hybrid DFT (HSE06) gives F on the C site in 4H-SiC (lowest-energy structure taken separately for each charge) (remark: not checked against measurements) a relaxation volume of the defect with charge 0 of 6.1 Å3, a rate of change of formation energy with (001) in-plane biaxial tensile strain at charge 0 of -36 meV/%, a rate of change of the formation energy with uniaxial-stress tensile strain along [100], q = 0, lowest value over orientations of -74 meV/% and a dE_f/dε for uniaxial stress ∥ [100] (ε > 0 in tension, q = 0, max. over orientations) of 106 meV/%.
DFT (PBEsol) gives interstitial Ag in Si (in the lowest-lying minimum on its diffusion path) (remark: the same calculation in r2SCAN missed its lab check) a ΔV_rel (q = +1, E_F = E_V) of 13.6 Å3 and a relaxation volume in charge state +1 with the Fermi level at the conduction band minimum of 10.6 Å3.
hybrid DFT (HSE06) gives the F–H complex (F_O–H_i) in o-HfO2 [Pca21, orthorhombic] (lowest-energy structure taken separately for each charge) (remark: not checked against measurements) a ΔV_rel (q = -2, E_F = E_V) of 7.2 Å3, a relaxation volume in charge state -2 with the Fermi level at the conduction band minimum of 4.4 Å3, a dΔE_f/dε for (001) in-plane biaxial strain (positive in tension), q = -2, ε_F = 0 at the VBM of -49 meV/% and a dE_f/dε (uniaxial stress ∥ [100], tensile ε > 0, q = -2, E_F = E_VBM) of 30 meV/%.
DFT (r2SCAN) predicts that As on N's site in β-Si3N4 [P63/m] (in its lowest form at each charge) (remark: not checked against measurements) has a relaxation volume of the defect with charge 0 of 12.8 Å3, a rate of change of formation energy with (001) in-plane biaxial tensile strain at charge 0 of -292 meV/%, a rate of change of the formation energy with uniaxial-stress tensile strain along [100], q = 0, lowest value over orientations of -226 meV/% and a dE_f/dε for uniaxial stress ∥ [100] (ε > 0 in tension, q = 0, max. over orientations) of 86 meV/%.
DFT (r2SCAN) predicts that the Sn–vacancy complex (Sn_Ru–V_Ru) in Ru (in the lowest-lying minimum on its diffusion path) (remark: a rival form or path lies close; the same calculation in PBEsol missed its lab check) has a V_rel of 1.8 Å3.
DFT (r2SCAN) gives C on the N site in AlN (lowest-energy structure taken separately for each charge) (remark: not checked against measurements) a relaxation volume of the defect with charge 0 of 3.8 Å3, a rate of change of formation energy with (001) in-plane biaxial tensile strain at charge 0 of -131 meV/%, a rate of change of the formation energy with uniaxial-stress tensile strain along [100], q = 0, lowest value over orientations of -53 meV/% and a dE_f/dε for uniaxial stress ∥ [100] (ε > 0 in tension, q = 0, max. over orientations) of -44 meV/%.
DFT (r2SCAN) gives Mo on Al's site in α-Al2O3 [R-3c] (in its lowest form at each charge) (remark: not checked against measurements) a ΔV_rel (q = +1, E_F = E_V) of 8.3 Å3 and a relaxation volume in charge state +1 with the Fermi level at the conduction band minimum of 16.3 Å3.
RPBE predicts that Pt on W's site in W [Im-3m] (remark: the same calculation in PBEsol missed its lab check) has a V_rel of 0.0 Å3, a rate of change of formation energy with (110) in-plane biaxial tensile strain of 0 meV/% and a formation energy change per unit tensile strain under [100] uniaxial stress of 0 meV/%.